Simulation summary

low-density a-InGaZnO₄ (ρ = 5.24 g/cm³), O atom (of a hydroxyl; neighbours Ga at 2.02 Å (which has 5 O), In at 2.06 Å (5 O); H at 0.981 Å; 0.98 Å from the defect) at interstitial H (charge +1; as a hydroxyl; nearest metals Ga at 2.5 Å, Ga at 2.6 Å, Zn at 2.6 Å, In at 2.7 Å and Ga at 2.9 Å) by r²SCAN with a full core hole (remark: such values missed their lab check; a learned potential made the glass) -> chemical shift of the O K absorption edge onset vs. the same atom with the defect absent 2.02 eV, defect-induced shift of the same atom's O K-edge absorption centroid 1.06 eV
amorphous HfO₂ surface with an OH density of 6.7 nm⁻², reaction toluidine → toluidine* (which only swaps a proton with the surface; toluidine = p-toluidine), cell footprint 1.19 nm² by r²SCAN+rVV10 (remark: one patch of a glass that a learned potential made; other bonds change too; the step only swaps a proton, and leaves the molecule whole) -> product-state length of the newly formed H–O bond 0.96 angstrom, product-state length of the newly formed N–Hf bond 2.46 angstrom
dissociative electron attachment to gas-phase TiF₄(AsH₃) yielding F⁻ and TiF₃(AsH₃) by r²SCAN-D4//ωB97X-D3(BJ) (remark: not checked against measurements) -> thermochemical onset at 0 K 2.65 eV
the fcc Rh(001) / fcc Ir(001) junction, listed from the bottom up, strained by up to 0.6%, close-packed rows parallel by PBEsol + spin-orbit coupling + Landauer transport (remark: the same calculation in r2SCAN missed its lab check; an idealized interface) -> RA product 0.0847 fΩ m², ⟨R⟩ for electrons impinging from the bottom Rh lead 22.2 %, 1 − T̄ for electrons incident from the upper Ir (T̄ = mean transmission probability) 7.79 %, Landauer conductance per unit cross-sectional area 1.769 ×10¹⁵ S/m²